DFT results

Calculations on Sr4P2Te (Fd-3m) with r2SCAN+rVV10 yield an rms vibrational amplitude of strontium along a single axis at T = 298 K of 0.139 Å, an rms vibrational amplitude of phosphorus along a single axis at T = 298 K of 0.137 Å and an rms vibrational amplitude of tellurium along a single axis at T = 298 K of 0.151 Å.

Calculations on orthorhombic CaMgGeO$_4$ (Pnma) with DFT-r2SCAN yield an rms vibrational amplitude of calcium along a single axis at T = 298 K of 0.077 Å, an rms vibrational amplitude of magnesium along a single axis at T = 298 K of 0.079 Å, an rms vibrational amplitude of germanium along a single axis at T = 298 K of 0.068 Å and an rms vibrational amplitude of oxygen along a single axis at T = 298 K of 0.081 Å.

Calculations on tetragonal Mo$_2$FeB$_2$ (P4/mbm) with DFT-r2SCAN yield an rms vibrational amplitude of molybdenum along a single axis at T = 298 K of 0.047 Å, an rms vibrational amplitude of iron along a single axis at T = 298 K of 0.057 Å and an rms vibrational amplitude of boron along a single axis at T = 298 K of 0.063 Å.

With r2SCAN+rVV10, we obtain for tetragonal Sr$_4$BiNTe (I4mm) an rms vibrational amplitude of strontium along a single axis at T = 298 K of 0.111 Å, an rms vibrational amplitude of bismuth along a single axis at T = 298 K of 0.101 Å, an rms vibrational amplitude of nitrogen along a single axis at T = 298 K of 0.101 Å and an rms vibrational amplitude of tellurium along a single axis at T = 298 K of 0.108 Å.

Calculations on cubic Mn$_3$SnC (Pm$\bar{3}$m) with DFT-r2SCAN yield an rms vibrational amplitude of manganese along a single axis at T = 298 K of 0.079 Å, an rms vibrational amplitude of tin along a single axis at T = 298 K of 0.076 Å and an rms vibrational amplitude of carbon along a single axis at T = 298 K of 0.072 Å.

Calculations on cubic ordered Mg$_{0.25}$Hg$_{0.75}$S (P$\bar{4}$3m) with r2SCAN+rVV10 yield an rms vibrational amplitude of magnesium along a single axis at T = 298 K of 0.131 Å, an rms vibrational amplitude of mercury along a single axis at T = 298 K of 0.190 Å and an rms vibrational amplitude of sulfur along a single axis at T = 298 K of 0.137 Å.

Calculations on orthorhombic RbY(SeO$_3$)$_2$ (Pnma) with DFT-r2SCAN yield an rms vibrational amplitude of rubidium along a single axis at T = 298 K of 0.134 Å, an rms vibrational amplitude of yttrium along a single axis at T = 298 K of 0.103 Å, an rms vibrational amplitude of selenium along a single axis at T = 298 K of 0.117 Å and an rms vibrational amplitude of oxygen along a single axis at T = 298 K of 0.141 Å.

Calculations on rhombohedral Ca$_3$ZnMnO$_6$ (R$\bar{3}$c) with r2SCAN+U yield an rms vibrational amplitude of calcium along a single axis at T = 298 K of 0.075 Å, an rms vibrational amplitude of zinc along a single axis at T = 298 K of 0.082 Å, an rms vibrational amplitude of manganese along a single axis at T = 298 K of 0.057 Å and an rms vibrational amplitude of oxygen along a single axis at T = 298 K of 0.083 Å.

With DFT-r2SCAN, we obtain for trigonal RbLiCrO$_4$ (P31c) an rms vibrational amplitude of rubidium along a single axis at T = 298 K of 0.145 Å, an rms vibrational amplitude of lithium along a single axis at T = 298 K of 0.136 Å, an rms vibrational amplitude of chromium along a single axis at T = 298 K of 0.109 Å and an rms vibrational amplitude of oxygen along a single axis at T = 298 K of 0.158 Å.

Calculations on hexagonal HfCoGa (P$\bar{6}$2m) with DFT-r2SCAN yield an rms vibrational amplitude of hafnium along a single axis at T = 298 K of 0.067 Å, an rms vibrational amplitude of cobalt along a single axis at T = 298 K of 0.069 Å and an rms vibrational amplitude of gallium along a single axis at T = 298 K of 0.073 Å.

Calculations on hexagonal GdCuO$_2$ (P6$_3$/mmc) with DFT-r2SCAN yield an rms vibrational amplitude of gadolinium along a single axis at T = 298 K of 0.089 Å, an rms vibrational amplitude of copper along a single axis at T = 298 K of 0.115 Å and an rms vibrational amplitude of oxygen along a single axis at T = 298 K of 0.091 Å.

With r2SCAN+rVV10, we obtain for AgInGeS4 (I-4) an rms vibrational amplitude of silver along a single axis at T = 298 K of 0.169 Å, an rms vibrational amplitude of indium along a single axis at T = 298 K of 0.122 Å, an rms vibrational amplitude of germanium along a single axis at T = 298 K of 0.113 Å and an rms vibrational amplitude of sulfur along a single axis at T = 298 K of 0.128 Å.